Calculated properties

a two-atom system of uncharged I and Bi in free space (lowest electronic state found, positive if the Bi end is positive) was studied in scalar-relativistic r2SCAN, where its dipole moment (2.6 Å apart) equals 1.41 D.

An O atom (bonded to 1 In and 3 Zn; 3.50 Å from the defect) at an O vacancy holding one H (charge -1; as H on metal; the missing O was bonded to 3 In; nearest metals In at 2.1 Å, In at 2.1 Å, In at 2.3 Å, In at 3.5 Å and Zn at 3.5 Å) in amorphous ternary oxide containing indium and zinc in a mole ratio of 1 to 5 was studied in LAK on r2SCAN geometries (remark: such values missed their lab check; a learned potential made the glass; it may ionize in a larger cell; metals trap two of the electrons, and in HSE06 such forms are almost never as stable as charge +1), where its quadrupole coupling C_Q of ¹⁷O equals 2.74 MHz.